{"compound": "BiAs₂Te₃I₃", "space_group": "R3", "method": "r2SCAN+rVV10", "E_f [eV atom⁻¹]": -0.22}
{"compound": "Ca₂FeAlPO₃", "space_group": "P4/nmm", "method": "r2SCAN", "E_f [eV atom⁻¹]": -2.52}
{"compound": "BaAlGeBi", "space_group": "I4/mmm", "method": "PBE", "ρ [g cm⁻³]": 6.24, "E_compound − E_competing phases [meV atom⁻¹]": 22, "atomisation energy per atom [eV atom⁻¹]": 3.38, "total density of states (TDOS) at E_F [per eV per atom]": 0.26}
{"compound": "Ba₂PtO₂", "space_group": "I4/m", "system": "spin-restricted", "method": "HSE06", "average volume per atom [A^3/atom]": 20.9}
{"compound": "CsOH·2H₂O", "space_group": "P4mm", "method": "r2SCAN", "ρ [g cm⁻³]": 3.06, "E_compound − E_competing phases [meV atom⁻¹]": 5, "atomisation energy per atom [eV atom⁻¹]": 3.54}
{"compound": "CrAsO₃", "space_group": "P6₃22", "method": "r2SCAN+rVV10", "ρ [g cm⁻³]": 4.51, "E_compound − E_competing phases [meV atom⁻¹]": -4, "atomisation energy per atom [eV atom⁻¹]": 4.97}
{"compound": "CuNi₄O₅", "space_group": "C2", "method": "r2SCAN", "ρ [g cm⁻³]": 6.86, "E_compound − E_competing phases [meV atom⁻¹]": 17, "atomisation energy per atom [eV atom⁻¹]": 4.74}
{"compound": "NiFe₂S₂", "space_group": "C2", "method": "r2SCAN+rVV10", "maximum local moment m_max [Bohr magnetons]": 2.94, "μ_0M_s [T]": 0.00, "Fermi-level spin polarization magnitude [%]": 0.0, "E(lowest non-FM order) − E(FM) [meV per magnetic atom]": -105}
{"compound": "TlCdF₃", "space_group": "R3̄c", "method": "HSE06", "E_f [eV atom⁻¹]": -2.11}
{"compound": "Mn₂Ni₄Al₂H", "space_group": "P4mm", "method": "r2SCAN", "ρ [g cm⁻³]": 6.77, "atomisation energy per atom [eV atom⁻¹]": 4.21, "total density of states (TDOS) at E_F [per eV per atom]": 0.244}
{"compound": "SrWO₄", "space_group": "P6₂22", "method": "HSE06", "calculated VBM–CBM gap [eV]": 6.25}
{"compound": "SO3I2Cl", "space_group": "C2/m", "method": "HSE06+D3", "calculated VBM–CBM gap [eV]": 1.11}
{"compound": "Li₃AsO₄", "space_group": "Pmn2₁", "system": "ion: Li, by: vacancy, directions: 1", "method": "r2SCAN (on a learned potential's structures, which DFT didn't relax again where its forces were small, with any size correction from that potential's own relaxations)", "lithium vacancy migration energy [eV]": 0.58}
{"compound": "Mo₂MnB₂", "space_group": "P4/mbm", "method": "PBE", "average volume per atom [A^3/atom]": 10.6}
{"compound": "AgCo₂Cl₆", "space_group": "P2₁/m", "method": "r2SCAN+U", "E_f [eV atom⁻¹]": -0.87}
{"compound": "GeSeS", "space_group": "Pm", "method": "HSE06", "calculated VBM–CBM gap [eV]": 1.30}
{"compound": "KBaCo₄P₄", "space_group": "Cmmm", "method": "PBEsol+DMFT at 600 K with a fixed double counting", "magnetic-ion PDOS normalized to the total DOS at the poorer DMFT gap edge (0 when the gap is absent or determined by a wide band) [%]": 0.0}
{"compound": "KFeNiAs₂", "space_group": "I4̄m2", "system": "double counting: fixed, kelvin: 600", "method": "PBEsol+DMFT at 600 K with a fixed double counting, paramagnetic", "E_g (DMFT, paramagnetic) [eV]": 0.0, "effective mass enhancement from dynamical mean-field theory": 2.2, "DMFT Sommerfeld coefficient C_el/T per formula unit [mJ/(mol K²)]": 32.0, "largest long-lived local moment of the paramagnet along a single axis from dynamical mean-field theory [Bohr magnetons]": 1.1, "max. local √⟨m_z²⟩ (DMFT) [Bohr magnetons]": 2.05}
{"compound": "Mg₃Ag₈Ga₅", "space_group": "Pm3̄m", "method": "r2SCAN", "bulk modulus B_0 [GPa]": 81}
{"compound": "LaRh₂Cu₃", "space_group": "P6/mmm", "method": "r2SCAN", "bulk modulus B_0 [GPa]": 135}
{"compound": "Rb₂AgBiBr₆", "space_group": "Fm3̄m", "method": "HSE06", "calculated direct band gap [eV]": 3.25, "ρ [g cm⁻³]": 4.40}
{"compound": "O3-CoO₂", "method": "r2SCAN+rVV10", "calculated VBM–CBM gap [eV]": 0.38}
{"compound": "B₂O₃", "space_group": "P2₁2₁2₁", "method": "r2SCAN", "net magnetization [μ_B/atom]": 0.00}
{"compound": "TlAgP₂S₆", "space_group": "P3̄1c", "method": "r2SCAN+rVV10", "E_f [eV atom⁻¹]": -0.29}
{"compound": "Cs2YScO4", "space_group": "Cmc21", "method": "PBE", "calculated VBM–CBM gap [eV]": 2.53}
{"compound": "RbMg₄Bi₃", "space_group": "P4/mmm", "method": "PBE", "average volume per atom [A^3/atom]": 33.6}
{"compound": "NO₂Cl", "space_group": "Cmc2₁", "method": "r2SCAN+D4", "calculated VBM–CBM gap [eV]": 3.65}
{"compound": "Cs4As2O7", "space_group": "Cm", "method": "PBE", "ρ [g cm⁻³]": 3.91, "E_compound − E_competing phases [meV atom⁻¹]": 35, "atomisation energy per atom [eV atom⁻¹]": 3.96}
{"compound": "RbAuTe", "space_group": "Pmma", "method": "r2SCANh", "energy gap at the r²SCANh level [eV]": 1.66}
{"compound": "KMgVO₄", "space_group": "P6₃", "method": "r2SCAN", "E_f [eV atom⁻¹]": -2.67}
{"compound": "Li₃Ga", "space_group": "Fm3̄m", "method": "r2SCAN", "net magnetization [μ_B/atom]": 0.00}
{"compound": "LuYO2I2", "space_group": "Pmma", "method": "HSE06+D3", "average volume per atom [A^3/atom]": 22.0}